We ran ωB97M-V/SMD//B3LYP-D4 on the Si(OSiH₃)₃-OSiH₃ + HF₂⁻ + NH₄⁺ reaction (aqueous, Si-O cleavage, SiO₂ cluster model) (extra explicit H2O: 3, etchant: 1 mol/L, preassociated, mechanism: associative) (remark: this method missed its lab check; the change with temperature is unreliable) and found that its ΔG‡ at 80 °C (maximum rise in G from the reactants or any prior minimum) is 73.3 kJ/mol and its common logarithm of the transition-state theory (TST) rate per bond per second with 1 molar pre-associated etchant at 80 °C is 2.0.
We ran ωB97M-V/SMD//B3LYP-D4 on the aqueous cleavage of the Si-Ge bond of SiH2(GeH3)-GeH3 (a cluster model of SiGe) by OH⁻ (1 further explicit water, etchant at 1 mol/L, associative path) (remark: this method missed its lab check; the change with temperature is unreliable; with so few waters the barrier may be far off; ωB97M-V's barriers for Ge and SiGe are far above those from measured etch rates) and found that its ΔG‡ at 80 °C (maximum rise in G from the reactants or any prior minimum) is 46.8 kJ/mol and its log10(k_Eyring/s⁻¹) per bond at 80 °C with 1 mol/L etchant is 5.9.
When the aqueous cleavage of the Si-O bond of Si-OH at a corner of the cube Si8O12, whose other corners bear H (a cluster model of SiO2) by HF2⁻ (explicit solvation by 3 further H2O, 1 mol dm⁻³ etchant, by an associative mechanism) is calculated with ωB97M-V/SMD//B3LYP-D4 (remark: this method missed its lab check; the change with temperature is unreliable), the ΔG‡ at 80 °C (maximum rise in G from the reactants or any prior minimum) is 69.6 kJ/mol and the log10(k_Eyring/s⁻¹) per bond at 80 °C with 1 mol/L etchant is 2.6.
When neutral Si–O bond hydrolysis in Si(OSiH₃)F₂–OSiH₃ (SiO₂ cluster model) in water (6 additional explicit water molecules, pure water, associative mechanism) is calculated with ωB97M-V/SMD//B3LYP-D4 (remark: this method missed its lab check; the change with temperature is unreliable), the ΔG‡ at 80 °C (maximum rise in G from the reactants or any prior minimum) is 54.3 kJ/mol, the log10 k (Eyring, per bond, k in s⁻¹, 80 °C, pure water) is 4.8, the ΔG‡ at 160 °C (maximum rise in G from the reactants or any prior minimum) is 70.2 kJ/mol and the log10 k (Eyring, per bond, k in s⁻¹, 160 °C, pure water) is 4.5.
When F⁻-mediated splitting of SiF₃-OSi(OH)₃ (SiO₂ model cluster) at its Si–O bond under aqueous conditions (explicit solvation by 2 further H2O, 1 mol dm⁻³ etchant, by an associative mechanism) is calculated with ωB97M-V/SMD//B3LYP-D4 (remark: this method missed its lab check; the change with temperature is unreliable), the ΔG‡ at 80 °C (maximum rise in G from the reactants or any prior minimum) is 48.5 kJ/mol and the log10(k_Eyring/s⁻¹) per bond at 80 °C with 1 mol/L etchant is 5.7.
When the aqueous cleavage of the Si-H bond of SiH(SiH3)2-H (a cluster model of silicon) by OH⁻ (2 further explicit waters, etchant at 1 mol/L, associative path) is calculated with ωB97M-V/SMD//B3LYP-D4 (remark: this method missed its lab check; the change with temperature is unreliable; rough, as its top isn't a saddle), the ΔG‡ at 80 °C (maximum rise in G from the reactants or any prior minimum) is 61.6 kJ/mol and the log10(k_Eyring/s⁻¹) per bond at 80 °C with 1 mol/L etchant is 3.7.
We ran ωB97M-V/SMD//B3LYP-D4 on the aqueous reaction of Br₂ with Ge(GeH₃)(OH)₂-GeH₃ (a model cluster for germanium) that oxidizes the Ge–Ge bond (concerted oxidation with 3 additional explicit waters, etchant concentration 1 mol L⁻¹) (remark: this method missed its lab check; the change with temperature is unreliable; ωB97M-V's barriers for Ge and SiGe are far above those from measured etch rates) and found that its ΔG‡ at 80 °C (maximum rise in G from the reactants or any prior minimum) is 95.4 kJ/mol and its log10(k_Eyring/s⁻¹) per bond at 80 °C with 1 mol/L etchant is -1.2.
We ran ωB97M-V/SMD//B3LYP-D4 on the H₂F₃⁻-induced splitting of the Si–N bond of the water-solvated silicon nitride cluster Si(NH₂)(OH)₂-N(SiH₃)₂ (explicit solvation by 3 further H2O, 1 mol dm⁻³ etchant, by an associative mechanism) (remark: this method missed its lab check; the change with temperature is unreliable; probably overstates the barrier, as another protonated group would leave first; ωB97M-V's Si-N barriers are far below those from measured etch rates) and found that its overall free-energy barrier ΔG‡ (80 °C, largest climb from the reactants or any earlier minimum, even an off-pathway one) is 34.0 kJ/mol and its log10(k_Eyring/s⁻¹) per bond at 80 °C with 1 mol/L etchant is 7.8.
We ran ωB97M-V/SMD//B3LYP-D4 on aqueous-phase rupture of the Si–O linkage by HF in titanium silicate modeled as the cluster SiF₃-OTi(OH)₃ (explicit solvation by 3 further H2O, 1 mol dm⁻³ etchant, by an associative mechanism) (remark: this method missed its lab check; the change with temperature is unreliable; the metal has fewer neighbors than in many solids, so may react far more easily than its film; the metal may hold too few waters; forms with a further bridge, which can be much lower, were left out) and found that its ΔG‡ at 80 °C (maximum rise in G from the reactants or any prior minimum) is 47.9 kJ/mol and its log10(k_Eyring/s⁻¹) per bond at 80 °C with 1 mol/L etchant is 5.8.
We ran ωB97M-V/SMD//B3LYP-D4 on the aqueous cleavage of the Si-H bond of Si(OH)3-H by F⁻ with NH4⁺ (3 further explicit waters, etchant at 1 mol/L, its parts already together, associative path) (remark: this method missed its lab check; the change with temperature is unreliable) and found that its ΔG‡ at 80 °C (maximum rise in G from the reactants or any prior minimum) is 86.1 kJ/mol and its common logarithm of the transition-state theory (TST) rate per bond per second with 1 molar pre-associated etchant at 80 °C is 0.1.
When the wet-etch step in which HF cleaves the Si-O bond of Si(C₆H₅)(OH)₂-OSiH₃, a cluster representing a low-κ film or a silane monolayer, in aqueous solution (explicit solvation by 3 further H2O, 1 mol dm⁻³ etchant, by an associative mechanism) is calculated with ωB97M-V/SMD//B3LYP-D4 (remark: this method missed its lab check; the change with temperature is unreliable), the ΔG‡ at 80 °C (maximum rise in G from the reactants or any prior minimum) is 63.5 kJ/mol and the log10(k_Eyring/s⁻¹) per bond at 80 °C with 1 mol/L etchant is 3.5.
When the aqueous oxidation of the Si-Si bond of Si(OH)3-SiH2CH3 (a cluster model of carbon-doped silicon) by peracetic acid (3 further explicit waters, etchant at 1 mol/L, multistep oxidation) is calculated with ωB97M-V/SMD//B3LYP-D4 (remark: this method missed its lab check; the change with temperature is unreliable), the ΔG‡ at 80 °C (maximum rise in G from the reactants or any prior minimum) is 84.4 kJ/mol and the log10(k_Eyring/s⁻¹) per bond at 80 °C with 1 mol/L etchant is 0.4.
We ran ωB97M-V/SMD//B3LYP-D4 on the wet-chemical oxidation of the Si-H bond in a SiH(SiH₃)F-H cluster representing silicon by aqueous HO₂⁻ (stepwise oxidation mechanism, 3 additional explicit waters, etchant concentration 1 mol/L) (remark: this method missed its lab check; the change with temperature is unreliable; probably too high, as this functional overestimates saddles with a long O-O bond) and found that its ΔG‡ at 80 °C (maximum rise in G from the reactants or any prior minimum) is 72.7 kJ/mol and its log10(k_Eyring/s⁻¹) per bond at 80 °C with 1 mol/L etchant is 2.1.
When the cleavage by aqueous H₃PO₄ of the P–O bond in the PSG cluster model PO(OH)₂-OPO(OH)₂ (explicit solvation by 3 further H2O, 1 mol dm⁻³ etchant, by an associative mechanism) is calculated with ωB97M-V/SMD//B3LYP-D4 (remark: this method missed its lab check; the change with temperature is unreliable), the ΔG‡ at 80 °C (maximum rise in G from the reactants or any prior minimum) is 103.7 kJ/mol, the log10(k_Eyring/s⁻¹) per bond at 80 °C with 1 mol/L etchant is -2.5, the ΔG‡ at 160 °C (maximum rise in G from the reactants or any prior minimum) is 113.2 kJ/mol and the log10(k_Eyring/s⁻¹) per bond at 160 °C with 1 mol/L etchant is -0.7.
When the aqueous cleavage of the Ge-O bond of GeF3-OSiH3 (a cluster model of SiGe's oxide) by HF with H3O⁺ (3 further explicit waters, etchant at 1 mol/L, its parts already together, associative path) is calculated with ωB97M-V/SMD//B3LYP-D4 (remark: this method missed its lab check; the change with temperature is unreliable; the vibrations don't confirm a saddle), the ΔG‡ at 80 °C (maximum rise in G from the reactants or any prior minimum) is 40.7 kJ/mol and the common logarithm of the transition-state theory (TST) rate per bond per second with 1 molar pre-associated etchant at 80 °C is 6.8.
When breaking of the Ge–O bond of cluster Ge(GeH₃)₂(OH)–OGeH₃ (model of the native oxide on germanium) by HF in water (explicit solvation by 3 further H2O, 1 mol dm⁻³ etchant, by an associative mechanism) is calculated with ωB97M-V/SMD//B3LYP-D4 (remark: this method missed its lab check; the change with temperature is unreliable), the ΔG‡ at 80 °C (maximum rise in G from the reactants or any prior minimum) is 60.2 kJ/mol and the log10(k_Eyring/s⁻¹) per bond at 80 °C with 1 mol/L etchant is 4.0.